| Formula | Symmetry | Method | Result |
|---|---|---|---|
| Ni12Zn2P7 | R-3 | r²SCAN | integrated solar absorptance A_sol of an optically flat surface 36 %; plasmonic figure of merit −ε′/ε″ at 633 nm 0.41; 633 nm reflectivity 49 %; T_vis (daylight, 10 nm thick film) 43 %; difference in %R between polarizations (λ = 633 nm) 1 points; ω_p,mid/ω_p,max (principal values) 0.92 |
| AgSb6PTe2 | R-3m | r²SCAN | integrated solar absorptance A_sol of an optically flat surface 15 %; plasmonic figure of merit −ε′/ε″ at 633 nm 1.84; 633 nm reflectivity 87 %; T_vis (daylight, 10 nm thick film) 14 %; difference in %R between polarizations (λ = 633 nm) 2 points; ⟨ε_2^inter⟩ (λ = 800–2500 nm) 119.7 |
| BaGe | Cmcm | r²SCAN | integrated solar absorptance A_sol of an optically flat surface 60 %; plasmonic figure of merit −ε′/ε″ at 800 nm 0.00; 800 nm reflectivity 36 %; T_vis (daylight, 10 nm thick film) 33 % |
| Y2CI | P63/mmc | r²SCAN+rVV10 | integrated solar absorptance A_sol of an optically flat surface 66 %; plasmonic figure of merit −ε′/ε″ at 633 nm 0.00; 633 nm reflectivity 27 % |
| BaMg2Si2 | I4/mmm | r²SCAN | integrated solar absorptance A_sol of an optically flat surface 55 %; plasmonic figure of merit −ε′/ε″ at 300 nm 0.21; 300 nm reflectivity 52 %; T_vis (daylight, 10 nm thick film) 23 %; difference in %R between polarizations (λ = 300 nm) 21 points |
| Pt3CuAs8 | R-3 | r²SCAN | integrated solar absorptance A_sol of an optically flat surface 49 %; plasmonic figure of merit −ε′/ε″ at 532 nm 0.00; 532 nm reflectivity 51 %; T_vis (daylight, 10 nm thick film) 18 %; difference in %R between polarizations (λ = 532 nm) 2 points |
| SrPdAl2 | Cmcm | r²SCAN | integrated solar absorptance A_sol of an optically flat surface 40 %; plasmonic figure of merit −ε′/ε″ at 532 nm 0.11; 532 nm reflectivity 41 %; T_vis (daylight, 10 nm thick film) 46 %; difference in %R between polarizations (λ = 532 nm) 7 points |
| AcAu2In | Fm-3m | r²SCAN | integrated solar absorptance A_sol of an optically flat surface 29 %; plasmonic figure of merit −ε′/ε″ at 633 nm 1.32; 633 nm reflectivity 73 %; T_vis (daylight, 10 nm thick film) 47 % |
| Y2RuIn | P4/mmm | r²SCAN | integrated solar absorptance A_sol of an optically flat surface 45 %; plasmonic figure of merit −ε′/ε″ at 633 nm 0.00; 633 nm reflectivity 51 %; T_vis (daylight, 10 nm thick film) 26 %; difference in %R between polarizations (λ = 633 nm) 6 points; ω_p,mid/ω_p,max (principal values) 0.78 |
| SrZn2Al2 | I4/mmm | r²SCAN | integrated solar absorptance A_sol of an optically flat surface 38 %; plasmonic figure of merit −ε′/ε″ at 633 nm 0.00; 633 nm reflectivity 54 %; T_vis (daylight, 10 nm thick film) 21 %; difference in %R between polarizations (λ = 633 nm) 14 points |
| Hg2O | P-3m1 | r²SCAN+rVV10 | integrated solar absorptance A_sol of an optically flat surface 54 %; plasmonic figure of merit −ε′/ε″ at 633 nm 0.00; 633 nm reflectivity 40 %; T_vis (daylight, 10 nm thick film) 32 %; difference in %R between polarizations (λ = 633 nm) 3 points; ω_p,mid/ω_p,max (principal values) 1 |
| Ru3AlC | Pm-3m | r²SCAN | integrated solar absorptance A_sol of an optically flat surface 49 %; plasmonic figure of merit −ε′/ε″ at 450 nm 0.06; 450 nm reflectivity 59 %; difference in %R between polarizations (λ = 450 nm) 0 points |
| Ti4AlSiC2 | P-6m2 | r²SCAN | integrated solar absorptance A_sol of an optically flat surface 47 %; plasmonic figure of merit −ε′/ε″ at 532 nm 0.00; 532 nm reflectivity 45 %; T_vis (daylight, 10 nm thick film) 29 %; difference in %R between polarizations (λ = 532 nm) 1 points |
| Li2PtSi | F-43m | r²SCAN | integrated solar absorptance A_sol of an optically flat surface 19 %; plasmonic figure of merit −ε′/ε″ at 633 nm 4.16; 633 nm reflectivity 89 %; T_vis (daylight, 10 nm thick film) 63 %; difference in %R between polarizations (λ = 633 nm) 0 points; ⟨ε_2^inter⟩ (λ = 800–2500 nm) 17.5 |
| LiBaIn3 | I-4m2 | r²SCAN | integrated solar absorptance A_sol of an optically flat surface 46 %; plasmonic figure of merit −ε′/ε″ at 250 nm 0.89; 250 nm reflectivity 55 %; T_vis (daylight, 10 nm thick film) 26 %; difference in %R between polarizations (λ = 250 nm) 8 points; ω_p,mid/ω_p,max (principal values) 0.90 |
| PtCu3 | Pm-3m | r²SCAN | integrated solar absorptance A_sol of an optically flat surface 33 %; plasmonic figure of merit −ε′/ε″ at 532 nm 0.53; 532 nm reflectivity 61 %; T_vis (daylight, 10 nm thick film) 26 %; difference in %R between polarizations (λ = 532 nm) 0 points |
| BiThTe | P4/nmm | r²SCAN+rVV10 | integrated solar absorptance A_sol of an optically flat surface 52 %; plasmonic figure of merit −ε′/ε″ at 633 nm 0.00; 633 nm reflectivity 35 % |
| LiIrSn4 | I4/mcm | r²SCAN | integrated solar absorptance A_sol of an optically flat surface 41 %; plasmonic figure of merit −ε′/ε″ at 633 nm 0.00; 633 nm reflectivity 60 %; T_vis (daylight, 10 nm thick film) 16 %; difference in %R between polarizations (λ = 633 nm) 13 points; ⟨ε_2^inter⟩ (λ = 800–2500 nm) 28.0 |
| TiTa3S8 | P-3m1 | r²SCAN | integrated solar absorptance A_sol of an optically flat surface 60 %; T_vis (daylight, 200 nm thick film) 0.0 % |
| CaInN | P4/nmm | r²SCAN+rVV10 | integrated solar absorptance A_sol of an optically flat surface 47 %; plasmonic figure of merit −ε′/ε″ at 633 nm 0.00; 633 nm reflectivity 42 % |
| PdCd3 | I4/mmm | r²SCAN | integrated solar absorptance A_sol of an optically flat surface 27 %; plasmonic figure of merit −ε′/ε″ at 300 nm 0.71; 300 nm reflectivity 55 %; T_vis (daylight, 10 nm thick film) 27 %; difference in %R between polarizations (λ = 300 nm) 0 points |
| MoNiSi | Cmcm | r²SCAN | integrated solar absorptance A_sol of an optically flat surface 41 %; plasmonic figure of merit −ε′/ε″ at 633 nm 0.00; 633 nm reflectivity 59 %; T_vis (daylight, 10 nm thick film) 18 %; difference in %R between polarizations (λ = 633 nm) 1 points; ⟨ε_2^inter⟩ (λ = 800–2500 nm) 42.8 |
| PdIn2 | Fm-3m | r²SCAN | integrated solar absorptance A_sol of an optically flat surface 22 %; plasmonic figure of merit −ε′/ε″ at 633 nm 1.26; 633 nm reflectivity 71 %; T_vis (daylight, 10 nm thick film) 36 %; difference in %R between polarizations (λ = 633 nm) 0 points; ω_p,mid/ω_p,max (principal values) 1 |
| Sc3HfSe5 | Cm | r²SCAN+rVV10 | integrated solar absorptance A_sol of an optically flat surface 54 %; plasmonic figure of merit −ε′/ε″ at 633 nm 0.00; 633 nm reflectivity 14 %; T_vis (daylight, 200 nm thick film) 4 %; difference in %R between polarizations (λ = 633 nm) 5 points |
| anti-CdI2-type Ti2O | - | r²SCAN+rVV10 | integrated solar absorptance A_sol of an optically flat surface 46 %; plasmonic figure of merit −ε′/ε″ at 633 nm 0.00; 633 nm reflectivity 53 %; difference in %R between polarizations (λ = 633 nm) 5 points |
| B2 LuPd | - | r²SCAN | integrated solar absorptance A_sol of an optically flat surface 32 %; plasmonic figure of merit −ε′/ε″ at 633 nm 1.76; 633 nm reflectivity 75 %; T_vis (daylight, 10 nm thick film) 61 %; difference in %R between polarizations (λ = 633 nm) 0 points; ⟨ε_2^inter⟩ (λ = 800–2500 nm) 7.0 |
| PtCdIn | F-43m | r²SCAN | integrated solar absorptance A_sol of an optically flat surface 22 %; plasmonic figure of merit −ε′/ε″ at 633 nm 2.53; 633 nm reflectivity 85 %; T_vis (daylight, 10 nm thick film) 44 %; difference in %R between polarizations (λ = 633 nm) 0 points; ω_p,mid/ω_p,max (principal values) 1 |
| alpha-Ti3SiC2 | - | r²SCAN | integrated solar absorptance A_sol of an optically flat surface 46 %; plasmonic figure of merit −ε′/ε″ at 532 nm 0.00; 532 nm reflectivity 51 %; T_vis (daylight, 10 nm thick film) 22 %; difference in %R between polarizations (λ = 532 nm) 4 points |
| Ca2NbON2 | P-3m1 | r²SCAN+rVV10 | integrated solar absorptance A_sol of an optically flat surface 64 %; plasmonic figure of merit −ε′/ε″ at 1550 nm 4.41; 1550 nm reflectivity 68 %; T_vis (daylight, 10 nm thick film) 56 %; difference in %R between polarizations (λ = 1550 nm) 73 points; ω_p,mid/ω_p,max (principal values) 1 |
| KCdSn3 | I4mm | r²SCAN | integrated solar absorptance A_sol of an optically flat surface 43 %; plasmonic figure of merit −ε′/ε″ at 555 nm 0.00; 555 nm reflectivity 43 %; T_vis (daylight, 10 nm thick film) 31 %; difference in %R between polarizations (λ = 555 nm) 13 points; ω_p,mid/ω_p,max (principal values) 1 |
| Pd5InSe | P4/mmm | r²SCAN | integrated solar absorptance A_sol of an optically flat surface 39 %; plasmonic figure of merit −ε′/ε″ at 633 nm 0.40; 633 nm reflectivity 63 %; T_vis (daylight, 10 nm thick film) 24 %; difference in %R between polarizations (λ = 633 nm) 0 points; ⟨ε_2^inter⟩ (λ = 800–2500 nm) 38.9 |
| HfZrNi | Fmmm | r²SCAN | integrated solar absorptance A_sol of an optically flat surface 34 %; plasmonic figure of merit −ε′/ε″ at 633 nm 0.38; 633 nm reflectivity 65 %; T_vis (daylight, 10 nm thick film) 22 %; difference in %R between polarizations (λ = 633 nm) 3 points; ⟨ε_2^inter⟩ (λ = 800–2500 nm) 64.0 |